First-principles data

r²SCAN+rVV10 with HSE06 band edges predicts that the point defect $\mathrm{F_{Te}}$ in tetragonal In$_{2}$TeSe$_{2}$ (I4$_{1}$md, tetragonal) (Δμ at the growth limit of lowest defect ΔH$_{f}$) has a defect formation enthalpy with the Fermi energy at midgap of 1.53 eV.
r²SCAN with HSE06 band edges gives the point defect $\mathrm{Zn_{S}}$ in sphalerite (zinc sulfide) (Δμ at the growth limit of lowest defect ΔH$_{f}$) a defect formation enthalpy with the Fermi energy at midgap of 2.85 eV.
r²SCAN+rVV10 with HSE06 band edges predicts that Mg vacancy in Mg2HgZnSe4 (I-42m) (in the growth that favours it most) has a defect formation enthalpy with the Fermi energy at midgap of 1.70 eV.
r²SCAN with HSE06 band edges gives the point defect $\mathrm{Fe_{Mg}}$ in orthorhombic magnesium silicon nitride (Δμ at the growth limit of lowest defect ΔH$_{f}$) a defect formation enthalpy with the Fermi energy at midgap of 0.94 eV.
r²SCAN with HSE06 band edges predicts that Cu vacancy in Cu2BeSiSe4 (I-42m) (in the growth that favours it most) has a defect formation enthalpy with the Fermi energy at midgap of -0.18 eV.
r²SCAN+rVV10 with HSE06 band edges gives the point defect $\mathrm{Ni_{Cu}}$ in stannite Cu$_{2}$CdSiTe$_{4}$ (Δμ at the growth limit of lowest defect ΔH$_{f}$) a defect formation enthalpy with the Fermi energy at midgap of 1.44 eV.
r²SCAN+rVV10 with HSE06 band edges predicts that the point defect $\mathrm{K_{Ba}}$ in orthorhombic Ba$_{2}$BiInS$_{5}$ (Cmc2$_{1}$, orthorhombic) (4a site at x = 0, y = 0.13, z = 0.37, growth conditions giving the lowest defect formation energy) (remark: further charges may be stable) has a defect formation enthalpy with the Fermi energy at midgap of 0.07 eV.
r²SCAN with HSE06 band edges predicts that O vacancy in LaYZn2As2O2 (P4mm) (in the growth that favours it most) (remark: further charges may be stable) has a defect formation enthalpy with the Fermi energy at midgap of 1.58 eV.
r²SCAN with HSE06 band edges predicts that Se on S's site in skutterudite Co2Ge3S3 (R-3) (site 18f at 0.05 0.45 0.1, in the growth that favours it most) has a defect formation enthalpy with the Fermi energy at midgap of 0.08 eV.
r²SCAN+rVV10 with HSE06 band edges predicts that Ba vacancy in BaTb2S4 (Pnma) (in the growth that favours it most) has a defect formation enthalpy with the Fermi energy at midgap of 1.03 eV.
r²SCAN+rVV10 with HSE06 band edges predicts that H vacancy in C7H10Al3FNO12P3 (P-1) (site 2i at 0.07 0.42 0.41, in equilibrium with the phases into which the crystal would decompose) has a defect formation enthalpy with the Fermi energy at midgap of 2.45 eV.
r²SCAN+rVV10 with HSE06 band edges predicts that the point defect $\mathrm{V_{As}}$ in cubic Ga$_{4}$Sb$_{3}$As (P-43m, cubic) (Δμ at the growth limit of lowest defect ΔH$_{f}$) (remark: further charges may be stable) has a defect formation enthalpy with the Fermi energy at midgap of 2.87 eV.
r²SCAN with HSE06 band edges predicts that the point defect $\mathrm{Sn_{In}}$ in trigonal InGa$_{3}$N$_{4}$ (P3m1, trigonal) (host decomposition products as atomic reservoirs) has a defect formation enthalpy with the Fermi energy at midgap of -0.46 eV.
r²SCAN+rVV10 with HSE06 band edges gives the point defect $\mathrm{Mg_{Al}}$ in cubic Ga$_{7}$AlSb$_{8}$ (F-43m, cubic) (Δμ at the growth limit of lowest defect ΔH$_{f}$) a defect formation enthalpy with the Fermi energy at midgap of 0.37 eV.
r²SCAN with HSE06 band edges predicts that the point defect $\mathrm{Be_{Si}}$ in tetragonal BeCdSi$_{2}$P$_{4}$ (I-4, tetragonal) (2b (0 0 0.5), allowed μ$_{i}$ giving the lowest defect E$_{form}$) (remark: further charges may be stable) has a defect formation enthalpy with the Fermi energy at midgap of 1.09 eV.
r²SCAN with HSE06 band edges gives the point defect $\mathrm{Li_{i}}$ in columbite-type tin dioxide (Δμ at the growth limit of lowest defect ΔH$_{f}$) a defect formation enthalpy with the Fermi energy at midgap of -1.27 eV.
r²SCAN with HSE06 band edges predicts that the point defect $\mathrm{As_{B}}$ in quartz-type boron arsenate (P3$_{1}$21, trigonal) (Δμ at the growth limit of lowest defect ΔH$_{f}$) (remark: further charges may be stable) has a defect formation enthalpy with the Fermi energy at midgap of 2.17 eV.
r²SCAN with HSE06 band edges predicts that the point defect $\mathrm{N_{O}}$ in orthorhombic La$_{3}$GaO$_{6}$ (Cmc2$_{1}$, orthorhombic) (4a site at x = 0, y = 0.45, z = 0.7, growth conditions giving the lowest defect formation energy) has a defect formation enthalpy with the Fermi energy at midgap of 1.86 eV.
r²SCAN with HSE06 band edges gives Pd on Pt's site in MgPdPt2O6 (Cmmm) (in equilibrium with the phases into which the crystal would decompose) (remark: further charges may be stable) a defect formation enthalpy with the Fermi energy at midgap of 0.41 eV.
r²SCAN with HSE06 band edges predicts that the point defect $\mathrm{Y_{i}}$ in monoclinic yttrium oxide (C2/m, monoclinic) (Δμ at the growth limit of lowest defect ΔH$_{f}$) has a defect formation enthalpy with the Fermi energy at midgap of -0.53 eV.
r²SCAN with HSE06 band edges gives the point defect $\mathrm{Fe_{Ag}}$ in monoclinic K$_{2}$Ag$_{4}$S$_{3}$ (C2/m, monoclinic) (Wyckoff position 4i (0.49, 0, 0.62), at the chemical potential limit that most favours the defect) (remark: further charges may be stable) a defect formation enthalpy with the Fermi energy at midgap of 0.99 eV.
r²SCAN with HSE06 band edges gives the point defect $\mathrm{Sn_{Tl}}$ in tetragonal Li$_{5}$TlO$_{4}$ (P4$_{2}$/nmc, tetragonal) (Δμ at the growth limit of lowest defect ΔH$_{f}$) (remark: further charges may be stable) a defect formation enthalpy with the Fermi energy at midgap of 0.44 eV.
r²SCAN with HSE06 band edges predicts that the point defect $\mathrm{P_{Cr}}$ in monoclinic RbGaCr$_{2}$O$_{8}$ (C2/m, monoclinic) (host decomposition products as atomic reservoirs) has a defect formation enthalpy with the Fermi energy at midgap of 1.15 eV.
r²SCAN+rVV10 with HSE06 band edges gives the point defect $\mathrm{Y_{Bi}}$ in monoclinic YBiSe$_{3}$ (P2$_{1}$/m, monoclinic) (Δμ at the growth limit of lowest defect ΔH$_{f}$) a defect formation enthalpy with the Fermi energy at midgap of -0.06 eV.
r²SCAN with HSE06 band edges predicts that the point defect $\mathrm{F_{O}}$ in rhombohedral CaSc$_{2}$TiO$_{6}$ (R3, rhombohedral) (9b (0.08 0.71 0.28), allowed μ$_{i}$ giving the lowest defect E$_{form}$) (remark: further charges may be stable) has a defect formation enthalpy with the Fermi energy at midgap of -1.04 eV.
r²SCAN with HSE06 band edges gives O vacancy in Sc2WO6 (P42/mnm) (site 4f at 0.29 0.29 0, in the growth that favours it most) (remark: further charges may be stable) a defect formation enthalpy with the Fermi energy at midgap of 0.44 eV.
r²SCAN+rVV10 with HSE06 band edges gives the point defect $\mathrm{V_{Sb}}$ in orthorhombic CuScSb$_{2}$S$_{5}$ (Cmc2$_{1}$, orthorhombic) (4a site at x = 0, y = 0.35, z = 0.78, growth conditions giving the lowest defect formation energy) (remark: further charges may be stable) a defect formation enthalpy with the Fermi energy at midgap of 1.63 eV.
r²SCAN with HSE06 band edges predicts that the point defect $\mathrm{V_{Li}}$ in tetragonal LiBeP (P4/nmm, tetragonal) (Δμ at the growth limit of lowest defect ΔH$_{f}$) has a defect formation enthalpy with the Fermi energy at midgap of 0.04 eV.
r²SCAN+rVV10 with HSE06 band edges gives the point defect $\mathrm{V_{O}}$ in alpha-Bi$_{2}$O$_{2}$(SeO$_{3}$) (4a site at x = 0, y = 0, z = 0.25, growth conditions giving the lowest defect formation energy) (remark: further charges may be stable) a defect formation enthalpy with the Fermi energy at midgap of 1.06 eV.
r²SCAN+rVV10 with HSE06 band edges gives the point defect $\mathrm{Te_{i}}$ in orthorhombic ZnBeTe$_{2}$ (Pmn2$_{1}$, orthorhombic) (Δμ at the growth limit of lowest defect ΔH$_{f}$) (remark: further charges may be stable) a defect formation enthalpy with the Fermi energy at midgap of 3.46 eV.
r²SCAN+rVV10 with HSE06 band edges predicts that F on Se's site in Ag2CdGeTeSe3 (Cm) (site 2a at 0.85 0 0.71, in the growth that favours it most) (remark: further charges may be stable) has a defect formation enthalpy with the Fermi energy at midgap of 1.09 eV.
r²SCAN+rVV10 with HSE06 band edges predicts that the point defect $\mathrm{F_{S}}$ in rhombohedral InS (indium monosulfide) (R3m, rhombohedral) (3a site at x = 0, y = 0, z = 0.29, growth conditions giving the lowest defect formation energy) (remark: further charges may be stable) has a defect formation enthalpy with the Fermi energy at midgap of 0.89 eV.